First-principles data

orthorhombic Rb$_{3}$TaO$_{4}$ (rubidium tantalum oxide) (#62); DFT-HSE06; calculated least direct gap: 5.19 eV
Mg4O(AsO4)2 (P21/c); DFT-HSE06; calculated least direct gap: 5.34 eV